| crystal | space group | case | theory | remark | result |
|---|---|---|---|---|---|
| SnGe2Si3N8 | Pm | biaxial ε∥ = +2.4%, (010) plane | PBE | - | energy difference ΔE with respect to the unstrained lattice 15.88 meV/atom; direction-averaged in-plane stress σip (positive for tension) 8.544 GPa |
| TiZrTe4 | P2/m | uniaxial strain ε = -1.2% along [010] | rev-vdW-DF2 | - | energy difference ΔE with respect to the unstrained lattice 0.835 meV/atom; applied uniaxial stress (σ > 0 for tension) -0.841 GPa |
| Ca3SiGe5 | R3 | (0001) plane strained biaxially by -2.4%, remaining dimensions unchanged | PET-MAD-S 1.6 (machine-learned potential) | - | energy difference ΔE with respect to the unstrained lattice 13.87 meV/atom; direction-averaged in-plane stress σip (positive for tension) -4.345 GPa |
| Cd2ZnSe3 | P3m1 | biaxial ε∥ = +0.75%, (11-20) plane | Stillinger-Weber (force field) | - | energy difference ΔE with respect to the unstrained lattice 0.993 meV/atom; direction-averaged in-plane stress σip (positive for tension) 0.819 GPa |
| hcp Ni | P63/mmc | biaxial ε∥ = +1.5%, (0001) plane | EAM (force field) | - | energy difference ΔE with respect to the unstrained lattice 5.609 meV/atom; direction-averaged in-plane stress σip (positive for tension) 5.278 GPa |
| Co4GeSi3 | R3 | uniaxial strain ε = +1% along [11-20] | MACE-MPA-0+D3(BJ) (machine-learned potential) | - | energy difference ΔE with respect to the unstrained lattice 1.146 meV/atom; applied uniaxial stress (σ > 0 for tension) 3.359 GPa |
| Ag3AuCu2Sn2 | Pm | biaxial ε∥ = +3%, (010) plane | PW91 | doubtful | energy difference ΔE with respect to the unstrained lattice 8.437 meV/atom |
| Ta3NbO10 | Amm2 | +1.6% biaxial strain in the (001) plane, other dimensions held | SevenNet-l3i5 (machine-learned potential) | - | energy difference ΔE with respect to the unstrained lattice 5.593 meV/atom; direction-averaged in-plane stress σip (positive for tension) 3.084 GPa |
| β-SnSe | Cmcm | biaxial ε∥ = -1%, (010) plane | rev-vdW-DF2 | - | energy difference ΔE with respect to the unstrained lattice 2.149 meV/atom; direction-averaged in-plane stress σip (positive for tension) -1.276 GPa |
| TiVO4 | I-4m2 | biaxial ε∥ = -0.75%, (001) plane | MACE-MPA-0 (machine-learned potential) | - | energy difference ΔE with respect to the unstrained lattice 0.895 meV/atom; direction-averaged in-plane stress σip (positive for tension) -1.634 GPa |
| InGaO3 | R32 | biaxial ε∥ = +1.5%, (10-10) plane | PET-OMAD-S (machine-learned potential) | - | energy difference ΔE with respect to the unstrained lattice 4.257 meV/atom; direction-averaged in-plane stress σip (positive for tension) 4.008 GPa |
| Ca6SnGeO2 | P4/mmm | (001) plane strained biaxially by +2.4%, remaining dimensions unchanged | PBEsol | - | energy difference ΔE with respect to the unstrained lattice 10.64 meV/atom; direction-averaged in-plane stress σip (positive for tension) 3.278 GPa |